Formula  Symmetry  Case  Functional  Remark  Result
gas-phase reaction Pt(vtms)(CO)3 → Pt(vtms)(CO)2 + CO  -  vtms: vinyltrimethylsilane  PBE0-D3(BJ)  -  Pt-C distance to the leaving ligand in the reactant 1.937 Å; total Wiberg-Mayer bond order to the leaving ligand 0.74; relaxed force constant of the bond that breaks 214 N/m; Bader charge on the leaving ligand in the reactant -0.13 e; electronic dissociation energy to unrelaxed fragments 159 kJ/mol
F-terminated amorphous HfO2 (6.7 F nm⁻²)  -  N atom (bonded to 2 H and C, and to Hf of the surface) of intact adsorbed aniline, at a coverage of 0.84/nm²  HSE06 ΔSCF on r2SCAN+rVV10 geometries  its lab check passed, but had no case like this; one small patch, and a learned potential made the glass; the surface is metastable, as it has a lower form  core-level N 1s binding energy (from the vacuum level of the adsorbate-free surface, calibrated to one measured line) 406.64 eV
Zn(N(CH3)2)(C2H5) adsorbed on W(110)  -  -  detailed balance with unit sticking on rev-vdW-DF2  this method missed its lab check on binding energies; some starts fell apart, so it may be short-lived  log10 of the desorption rate constant in s⁻¹ (200 °C) -10.8; log10 of the desorption rate constant in s⁻¹ (300 °C) -5.8; log10 of the desorption rate constant in s⁻¹ (400 °C) -2.3
the aqueous cleavage of the Ge-Ge bond of GeH(OH)2-GeH3 (a cluster model of germanium) by F⁻  -  3 further explicit waters, etchant at 1 mol/L, associative path  r2SCAN-D4/SMD//B3LYP-D4  this method missed its lab check; in ωB97M-V/SMD it lies below a neighboring minimum, so is no barrier from that side  Gibbs energy of the first transition state relative to the separated reactants (Ge-F forms, 25 °C) 37.9 kJ/mol
α-cristobalite SiO2(101) surface with 2.4 OSi(CH3)3 and 2.4 OH groups per nm²  -  F atom (bonded to Si of the surface; one of 2 alike) of reacted ClF3 (split into CH3Cl (with CH3 from the slab, with no bond to the surface), CH3F (with CH3 from the slab, with no bond to the surface) and 2 × F (on Si)), at a coverage of 0.61/nm²  HSE06 ΔSCF on r2SCAN+rVV10 geometries  its lab check passed, but had no case like this; one of several forms of this termination; other products may be lower  core-level F 1s binding energy (from the vacuum level of the adsorbate-free surface, calibrated to one measured line) 690.89 eV
diamond cubic elemental silicon  Fd-3m  Cr(i)-Al(Si), charge 0, spin 5/2, about C3v symmetry, nucleus: Si with 4 Si at 2.35 to 2.36 Å, 4.56 Å from the atom with the most spin, mean of 3 alike  PBEsol on HSE06 geometries  the isotropic part lacks core polarization  isotropic ²⁹Si hyperfine coupling a -4.04 MHz; axial ²⁹Si hyperfine coupling b (A∥ = a + 2b) -0.15 MHz
hydroxylated wurtzite ZnO(0001), with 5.6 bridging OH per nm²  -  surface O atom (bonded to 2 H and Zn; donating 2 H bonds to O; 0.6 Å above the adsorbate-free surface's top heavy atom) beside reacted BCl3 (split into BCl (on O) and 2 × Cl (on Zn)), coverage 0.92 per nm²  r2SCAN on r2SCAN+rVV10 geometries  the slab has an unscreened polarization field; other products may be lower  Bader charge of O (ground state) -1.35 e; Bader charge of O (with the core hole, counting its charge) -0.89 e
H transfer from adsorbed CHNH to the Si/Ti-terminated C54-TiSi2(131) surface (unit cell with a < b < c) to give CNH* and H*  -  -  rev-vdW-DF2  not checked against measurements  reaction energy (each species adsorbed separately) 0.46 eV
amorphous InGaZnO4 of low density (5.24 g/cm³)  -  Zn atom (bonded to 4 O; 3.88 Å from the defect) at interstitial H (charge -1; as H on metal; nearest metals Zn at 1.6 Å, Zn at 1.8 Å, Zn at 3.3 Å, Ga at 3.4 Å and Ga at 3.7 Å)  LAK on r2SCAN geometries  such values missed their lab check; a learned potential made the glass; usually not the lowest form at this charge  quadrupole coupling C_Q of ⁶⁷Zn 35.7 MHz
a-WO3 with 4.1 OH/nm² (W native oxide model)  -  reaction Ru(tmm)(CO)3 → Ru(tmm)(CO)2* + CO (Ru(tmm)(CO)3 = tricarbonyl(trimethylenemethane)ruthenium), 1.46 nm² supercell  r2SCAN+rVV10  one patch of a glass that a learned potential made  length of the new Ru-O bond in the product 2.17 Å
NiAl  Pm-3m  free-standing 0.72 nm thick (100) film, 5 atomic layers, both faces Al-terminated, with 6.1 H atoms/nm² adsorbed in an ordered layer on the top face, 300 K, current along [011]  RPBE on rescaled r2SCAN geometries  not checked against measurements; for the clean film: a slightly lower magnetic state may exist  ratio to the clean film's ballistic conductance (along the same crystal direction) 0.669
antipolar orthorhombic (Pbca) ZrO2 with Sc on 6.25% of the cation sites and compensating vacancies on 1.56% of the O sites  -  clamped to the polar phase's (111) plane at -3% biaxial strain, in its own lowest orientation, one quasi-random Zr30Sc2O63 cell  GGA-PBEsol  not checked against measurements  shortest edge of the pseudocubic cell 4.980 Å; middle edge of the pseudocubic cell 5.029 Å; longest edge of the pseudocubic cell 5.179 Å
CoP3  Im-3  -  r2SCAN+rVV10//rev-vdW-DF2  not checked against measurements  harmonic free energy of formation at 200 °C (from solid Co and black phosphorus) -0.496 eV/atom; harmonic free energy of formation at 300 °C (from solid Co and black phosphorus) -0.488 eV/atom; harmonic free energy of formation at 400 °C (from solid Co and black phosphorus) -0.481 eV/atom
gaseous Si(SiCl3)Cl  -  name: chloro(trichlorosilyl)silicon  binary-encounter-Bethe (BEB) theory on Hartree-Fock orbitals with an ωB97M-V threshold  not checked against measurements  total electron-impact ionization cross section at 70 eV 17.8 Å²; total electron-impact ionization cross section at 100 eV 17.0 Å²; total electron-impact ionization cross section at 200 eV 12.9 Å²; total electron-impact ionization cross section at 500 eV 7.32 Å²; total electron-impact ionization cross section at 1000 eV 4.37 Å²
Al8Mo3  C2/m  randomly placed Mo vacancies, 6.1 per 100 lattice sites, or 22% of the Mo sites  GGA-PBEsol  -  shortest distance from Mo to the nearest Mo 3.23 Å; shortest distance from Mo to the nearest Al 2.51 Å; shortest distance from Al to the nearest Al 2.50 Å
P impurity in the Σ7 (0001) twist GB of hcp Ru  -  areal solute density 1/1.33 nm⁻²  r²SCAN  not checked against measurements  free-surface segregation energy from a substitutional site in bulk Ru (negative if bound) (solute left where the cleavage finds it) -1.88 eV
Mo(N(CH3)2)4(ad) → Mo(N(CH3)2)3(ad) + N(CH3)2(ad) on Mo3Si(110) (Si-terminated)  -  -  RPBE//rev-vdW-DF2  this method puts whole depositions too far uphill; an adsorbed state has a lower form, perhaps behind a barrier  reaction energy (each species adsorbed separately) -1.55 eV
CaPd5  P6/mmm  (11-20)-oriented single crystal, current in the (11-20) plane at 90° to [0001], completely diffuse boundary scattering at the surfaces  r2SCAN + a Boltzmann size-effect model  not checked against measurements; its bulk resistivity comes from a calculation that missed its lab check  square-wire resistivity at 295 K (5 nm wide) 41.9 μΩ cm; square-wire resistivity at 295 K (10 nm wide) 31.7 μΩ cm; square-wire resistivity at 295 K (20 nm wide) 26.6 μΩ cm
amorphous In-Ga-Zn oxide (In:Ga:Zn = 10:1:1)  -  20 non-hydroxyl O atoms (those within 4 Å of the defect) at an O vacancy holding two H (charge +2; as one H on metal and a hydroxyl; the missing O was bonded to 4 In; nearest metals In at 2.1 Å, In at 2.2 Å, In at 2.3 Å, In at 2.3 Å and In at 3.4 Å)  r²SCAN  not checked against measurements; a learned potential made the glass; without the cell's charged background, about 0.2 eV higher per unit of positive charge  mean initial-state O 1s binding-energy shift (relative to the same atoms without the defect) 0.18 eV
the gas-phase dissociative ionization e⁻ + RuClBr2 → RuBr2⁺ + Cl + 2 e⁻  -  -  CCSD(T)//ωB97X-D3(BJ)  not checked against measurements; a ground state's spin is unsure  thermochemical threshold energy at 0 K 11.81 eV
BaRh2Si2  P21/c  crystal structure from r²SCAN, cell edges b, c, a in order of increasing length  r²SCAN  -  mean Fermi velocity 3.75 ×10⁵ m/s
ZrO2:Ga (Pca2₁, 6.25% cation-site substitution, 1.56% of O sites vacant for charge balance)  -  (001) film, equibiaxial strain +1%, one SQS realization, cell contents Zr30Ga2O63  r²SCAN  not checked against measurements  lattice constant a 5.333 Å; lattice constant b 5.112 Å; lattice constant c 5.063 Å
Lu-doped layered hexagonal AlN (16.7% of cation sites, layers held flat)  -  in-plane lattice fixed to that of wurtzite (0001) at -3% biaxial strain, one Al40Lu8N48 special quasirandom structure  r²SCAN  not checked against measurements  energy relative to the wurtzite film 612.5 meV per formula unit
SiHMe3 adsorbed on bare monoclinic ZrO2(-111)  -  coverage 0.75 per nm², reacted: split into SiC3H9 (on O) and H (on Zr), 1 Si-H bond opened  rev-vdW-DF2//r2SCAN+rVV10  not checked against measurements; other products may be lower  reactive adsorption energy from the gas (negative if exothermic) -1.15 eV